{"compound": "alpha-gallium mononitride", "system": "Pb-on-Ga substitution, total magnetic moment 0 μB for q = +1 and 1 μB for q = 0", "method": "r2SCAN + one-dimensional multiphonon theory with HSE06 coupling", "remark": "other routes probably dominate; such values missed their lab check badly, and real capture can be far faster", "direct nonradiative multiphonon hole capture cross section at T = 300 K, initial charge state 0 [cm²]": 8.9e-24}
{"compound": "unmodified copper (111)", "system": "ordered monolayer of the carboxylic acid C12H22O2 (R-COOH → RCOO* + ½ H2, R = undec-10-enyl), molecular coverage 5.21 nm⁻², 2 per periodic cell", "method": "optB88-vdW on rev-vdW-DF2 geometries", "remark": "not checked against measurements", "grafting energy per molecule from the vapour onto the ungrafted surface (favourable when negative) [eV]": -1.90}
{"compound": "amorphous SiO2 with 4.1 OH per nm²", "system": "reaction O-H* + O-GaEt2* → (O)2GaEt* + C2H6 (later ligand exchange; following O-H* + GaEt3 → O-GaEt2* + C2H6; the grafted Ga is bonded to one O and one OH of the surface), 1.45 nm² cell", "method": "ωB97M-V//r2SCAN+rVV10 with a CCSD(T) cluster correction", "remark": "not checked against measurements; one patch of a glass that a learned potential made", "reaction energy to the separated products [eV]": -0.30, "energy of reaction to the adsorbed products (desorption not included) [eV]": -0.55, "energy of desorption of the gaseous product [eV]": 0.25}
{"compound": "cyclo[CH2CH2CH2CH2CHCH] adsorbed on Si-terminated Mo3Si(110)", "method": "RPBE//rev-vdW-DF2", "remark": "the same calculation in rev-vdW-DF2 missed its lab check", "adsorption energy (negative values indicate binding) [eV]": 0.29, "formation energy relative to CH4(g) and H2(g) [eV]": 6.31}
{"compound": "aluminium", "space_group": "Fm-3m, No. 225", "system": "W_Al at the (111) intrinsic stacking fault, with respect to the same site in the bulk", "method": "r2SCAN (VASP)", "remark": "not checked against measurements; a relaxation didn't converge; the reference site may not be converged", "site energy ΔE in a hexagonal (ABA) stacking environment, 1.2 Å from the central plane of the planar defect [eV]": -0.029, "site energy at 3.5 Å from the fault center (cubic stacking) [eV]": 0.064, "site energy at 5.8 Å from the fault center (cubic stacking) [eV]": -0.060, "site energy at 10.4 Å from the fault center (cubic stacking) [eV]": -0.081}
{"compound": "Al(acac)I2* → Al(acac)I* + I* on the Al/Ni-terminated NiAl(110) surface", "system": "acac: acetylacetonate", "method": "RPBE//rev-vdW-DF2", "remark": "this method puts whole depositions too far uphill", "reaction energy E_rxn, non-interacting separate adsorbates [eV]": -1.75}
{"compound": "(2×1)-reconstructed Si(100) surface with each dimer atom capped by one Cl", "system": "O atom (in O4Ru; bonded to Ru, and to 2 Si of the surface; O-Ru 2.26 Å, O-surface Si 1.65 to 1.72 Å; one of 2 alike) of reacted RuO4 (split into Ru (on Si) and 4 × O (on Si)), θ = 0.85 nm⁻²", "method": "r2SCAN on r2SCAN+rVV10 geometries", "remark": "other products may be lower", "initial-state Bader charge of O (no core hole) [e]": -1.58}
{"compound": "gaseous PdCl", "system": "name: palladium monochloride", "method": "B2GP-PLYP-D3(BJ)//ωB97X-D3(BJ)", "remark": "not checked against measurements", "vertical ionization potential [eV]": 9.88, "adiabatic IE [eV]": 9.85, "electron affinity (vertical) [eV]": 2.12, "adiabatic electron affinity [eV]": 2.12, "E(neutral) − E(anion) at the anion's equilibrium geometry [eV]": 2.17}
{"compound": "InGaZnO4 in a low-density amorphous state at 5.24 g/cm³", "system": "O atom (bonded to 2 In and 1 Zn at 1.90 to 2.09 Å), undefected host, quenched structure no. 5", "method": "r2SCAN", "remark": "such values missed their lab check; a learned potential made the glass", "C_Q (e²qQ/h) of ¹⁷O [MHz]": 4.50, "η (EFG)": 0.50}
{"compound": "gas-phase reaction GeH2(CO) → GeH2 + CO", "method": "PBE0-D3(BJ)", "remark": "not checked against measurements", "bond dissociation enthalpy at 298 K [kJ/mol]": 93.3, "reaction entropy at 298 K and 1 bar [J/(mol K)]": 130}
{"compound": "α-Al2O3", "space_group": "R-3c", "system": "F on O's site, charge +1, no free-carrier scattering, averaged over directions", "method": "PBEsol (partly with r2SCAN force constants) + T-matrix and Boltzmann transport", "remark": "the same calculation in r2SCAN missed its lab check on dopants that give free carriers; the defect's scattering is probably a little low", "κ_L at 300 K with 1 × 10¹⁷ defects/cm³ [W/m-K]": 36.5, "phonon heat conductivity for 1 × 10¹⁸ defects per cubic centimetre at 300 K [W/m-K]": 36.4, "phonon thermal conductivity at 300 K and a defect density of 1 × 10¹⁹ cm⁻³ [W/m-K]": 36.2, "lattice contribution to the thermal conductivity at 300 K with 1 × 10²⁰ defects per cm³ [W/m-K]": 34.2, "κ_ph (T = 300 K, n_def = 1 × 10²¹ cm⁻³) [W/m-K]": 25.3}
{"compound": "metallic silver", "space_group": "Fm-3m, No. 225", "system": "Cu-In complex formed by replacing two Ag atoms with one Cu and one In, 108-atom host supercell", "method": "RPBE on rescaled r2SCAN geometries", "remark": "the same calculation in r2SCAN missed its lab check on indium's pairs in Cu and Ag", "E_bind for the most energetically favourable geometry found (positive if bound) [eV]": 0.021}
{"compound": "Al(CH3)Br2(ads) → Al(CH3)Br(ads) + Br(ads) on the Mo(111) surface", "method": "optB88-vdW//rev-vdW-DF2", "remark": "this method puts whole depositions too far uphill", "reaction energy E_rxn, non-interacting separate adsorbates [eV]": -0.32}
{"compound": "a free-standing (110) film of 8 cation layers cut from polar orthorhombic (Pca21) Hf0.5Zr0.5O2", "system": "polar axis c, Hf and Zr in alternate planes, at -1.5% biaxial strain, bare", "method": "HSE06 on r2SCAN+rVV10 geometries", "remark": "not checked against measurements; the k-mesh can miss a band edge", "bulk-referenced electron affinity (average of the two surfaces) [eV]": 1.06}
{"compound": "Sb substituting for Si at the (112)[1-10] symmetric tilt grain boundary in C11b MoSi2", "system": "one solute atom per 0.82 nm²", "method": "PBEsol", "remark": "not checked against measurements", "Rice-Wang embrittlement energy per solute atom, signed negative for embrittlers and positive for cohesion enhancers, solute at its lowest-energy site on either fracture surface [eV]": -1.76}
{"compound": "yttrium-doped tetragonal ZrO2 (space group P42/nmc) with Y on 12.5% of its cation sites and compensating vacancies on 3.12% of its O sites", "system": "epitaxially strained to the (111) plane of the polar phase at 0% biaxial strain, in its own lowest-energy orientation, single Zr28Y4O62 SQS", "method": "r2SCAN+rVV10", "remark": "the tetragonal cell is distorted, and is tetragonal only on average", "mean Z* of Y [e]": 3.97, "mean Z* of Zr [e]": 5.37, "mean Z* of O [e]": -2.68}